Simulation summary

| Crystal | Symmetry | Method | Result | experimental value |
|---|---|---|---|---|
| K2NaBF6 | Fm-3m | HSE06, of the electrons alone, at long wavelengths | refractive index 1.417; birefringence 0.000 | - |
| CsGaO2 | Fd-3m | r²SCAN, of the electrons alone, at long wavelengths | refractive index 1.795; birefringence 0.000 | - |
| LaAcO3 | P3m1 | r²SCAN, of the electrons alone, at long wavelengths | refractive index 2.077; birefringence 0.009 | - |
| scheelite-type NaBiW2O8 | I-4 | r²SCAN, of the electrons alone, at long wavelengths | refractive index 2.112; birefringence 0.062 | - |
| K2AuAs | Cmcm | r²SCAN, of the electrons alone | refractive index 2.528 | - |
| LuPaO4 | R-3m | r²SCAN, of the electrons alone, at long wavelengths | refractive index 2.230; birefringence 0.054 | - |
| Na4Mg5Se5Cl4 | Pmn21 | r²SCAN, of the electrons alone, at long wavelengths | refractive index 1.797; birefringence 0.102 | - |
| ZnBe(SeCN)4 | P21 | r²SCAN, of the electrons alone, at long wavelengths | refractive index 1.755; birefringence 0.326 | - |
| LiAlF4 | P21/c | PBEsol, of the electrons alone, at long wavelengths | refractive index 1.432; birefringence 0.012 | - |
| orthorhombic KAlO2 | - | r²SCAN, of the electrons alone, at long wavelengths | refractive index 1.609; birefringence 0.000 | refractive index 1.603 (at 589 nm) |
| KLi2PS4 | I-42m | r²SCAN, of the electrons alone, at long wavelengths | refractive index 1.959; birefringence 0.003 | - |
| Cs2NaGaP2 | Ibam | r²SCAN, of the electrons alone | refractive index 2.462 | - |
| Sr2ZrTeO6 | C2/m | r²SCAN, of the electrons alone, at long wavelengths | refractive index 2.310; birefringence 0.020 | - |
| Sr7ClF13 | P-6 | r²SCAN, of the electrons alone, at long wavelengths | refractive index 1.539; birefringence 0.001 | - |
| TlCuHfSe3 | Cmcm | r²SCAN, of the electrons alone, at long wavelengths | refractive index 3.231; birefringence 0.478 | - |
| LuGaF6 | R-3 | r²SCAN, of the electrons alone, at long wavelengths | refractive index 1.452; birefringence 0.008 | - |
| KNaB2O4 | C2 | HSE06, of the electrons alone, at long wavelengths | refractive index 1.500; birefringence 0.100 | - |
| Hf2N2Se | Immm | r²SCAN, of the electrons alone | refractive index 2.737; birefringence 0.459 | - |
| ReO3-type MoO3 | Pm-3m | r²SCAN, of the electrons alone, at long wavelengths | refractive index 3.440; birefringence 0.000 | MoO3 (Pnma): refractive index 2.3 |
| β-K2CrO4 | - | r²SCAN, of the electrons alone, at long wavelengths | refractive index 1.642; birefringence 0.018 | refractive index 1.74 (rhombic, at 589 nm) |
| double perovskite Ba2InSbO6 | - | r²SCAN, of the electrons alone, at long wavelengths | refractive index 2.065; birefringence 0.000 | - |
| Li5H4F | R3m | r²SCAN, of the electrons alone, at long wavelengths | refractive index 1.649; birefringence 0.018 | - |
| Cd(SeCN)2 | P21/c | r²SCAN, of the electrons alone, at long wavelengths | refractive index 1.963; birefringence 0.377 | - |
| Rb2LiAlF6 | R-3m | r²SCAN, of the electrons alone, at long wavelengths | refractive index 1.433; birefringence 0.003 | - |